The (010) surface of Nb8Fe (Fmmm) (9.7 Å film) was studied in r2SCAN+rVV10, where its surface energy equals 2.7 J/m².
The (100) surface of Ca2Pb (Pnma) (14.7 Å film) was studied in vdW-DF2 (remark: doubtful: it includes the strain energy of another functional's geometry), where its surface energy equals 0.5 J/m².
Within PBEsol, the (010) facet of AsMo2P3 (Cm, no. 8) (thickness t = 7.9 Å) is found to have a surface energy of 2.5 J/m².
The (110) facet of GaIrRuV (F-43m, no. 216) (thickness t = 6.4 Å) was studied in vdW-DF-cx (remark: doubtful: it includes the strain energy of another functional's geometry), where its surface energy equals 2.4 J/m².
Within EAM (force field), the (0001) surface of Fe2Co2Al (R-3m) (12.4 Å film) is found to have a surface energy of 2.1 J/m².
Within PBEsol, the (101) facet of AlCoFe4 (P4/mmm, no. 123) (thickness t = 10.7 Å) is found to have a surface energy of 2.7 J/m².
The (11-20) facet of AsGaInN (R3m, no. 160) (thickness t = 5.6 Å) was studied in HISS (remark: doubtful: it includes the strain energy of another functional's geometry), where its surface energy equals 0.5 J/m².
The (110) surface of SrZrO3 (C2/c) (11.1 Å film) was studied in HSE06, where its surface energy equals 1.6 J/m².
Within HSE06, the (100) facet of As2CuPtSr (P4/nmm, no. 129) (thickness t = 8.7 Å) (remark: doubtful: it includes the strain energy of another functional's geometry) is found to have a surface energy of 0.8 J/m².
Within HISS, the (11-20) facet of CrCsSe2 (R-3m, no. 166) (thickness t = 5.8 Å) (remark: doubtful: it includes the strain energy of another functional's geometry) is found to have a surface energy of 0.4 J/m².
Within r2SCAN+SOC, the (100) surface of Y3Ir (Pnma) (10.7 Å film) (remark: doubtful: it includes the strain energy of another functional's geometry) is found to have a surface energy of 1.3 J/m².
Within PBEsol, the (001) surface of Cr2AgS4 (C2/m) (10.5 Å film) is found to have a surface energy of 0.9 J/m².
The (101) facet of Ga10PdSr2 (I4/mmm, no. 139) (thickness t = 8.6 Å) was studied in PBEsol, where its surface energy equals 0.9 J/m².
The (11-20) facet of CaClNSr (R3m, no. 160) (thickness t = 3.7 Å) was studied in r²SCAN, where its surface energy equals 0.7 J/m².
The (010) facet of Pb2SSe (Fmmm, no. 69) (thickness t = 15.0 Å) was studied in PET-MAD-S 1.6 (machine-learned potential), where its surface energy equals 0.3 J/m².
The (11-20) facet of Ga2In2PSb3 (R-3m, no. 166) (thickness t = 4.0 Å) was studied in r2SCAN+SOC (remark: doubtful: it includes the strain energy of another functional's geometry), where its surface energy equals 0.2 J/m².
The (11-20) facet of Al4AsP3 (P3m1, no. 156) (thickness t = 7.8 Å) was studied in LDA (remark: doubtful: it includes the strain energy of another functional's geometry), where its surface energy equals 0.9 J/m².
Within PBEsol, the (110) facet of AsCCr3 (Cmcm, no. 63) (thickness t = 11.2 Å) (remark: not the ground state; doubtful) is found to have a surface energy of 2.1 J/m².
Within HSE06, the (110) facet of AgPtScZn (F-43m, no. 216) (thickness t = 4.5 Å) (remark: doubtful: it includes the strain energy of another functional's geometry) is found to have a surface energy of 1.1 J/m².
The (100) surface of TiCo (Pnma) (13.0 Å film) was studied in MEAM (force field), where its surface energy equals 2.7 J/m².
The (11-20) facet of CuInSc (P6_3/mmc, no. 194) (thickness t = 6.7 Å) was studied in HSE06 (remark: doubtful: it includes the strain energy of another functional's geometry), where its surface energy equals 1.4 J/m².
Within HSE06, the (100) facet of Mn2Pt5Zn (Pbam, no. 55) (thickness t = 5.4 Å) (remark: doubtful: it includes the strain energy of another functional's geometry) is found to have a surface energy of 2.0 J/m².
The (001) facet of Ru4ScSn6 (I-42m, no. 121) (thickness t = 14.6 Å) was studied in LDA (remark: doubtful: it includes the strain energy of another functional's geometry), where its surface energy equals 1.8 J/m².
The (010) surface of LiMgCl2Br (P21/m) (9.4 Å film) was studied in HSE06, where its surface energy equals 0.2 J/m².